normal spinel MnGa2O4 (T/K = 300) was studied in r²SCAN+U, where its third- to second-order force ratio F_3/F_2 in percent at classical thermal displacements equals 15, its four-phonon share of heat-carrying phonon scattering in per cent equals 4 and its percentage of κ_lat carried by phonon coherences equals 4. MnGeTeO6 (P312) (T/K = 300) was studied in r²SCAN+U, where its third- to second-order force ratio F_3/F_2 in percent at classical thermal displacements equals 12, its four-phonon share of heat-carrying phonon scattering in per cent equals 5 and its percentage of κ_lat carried by phonon coherences equals 2.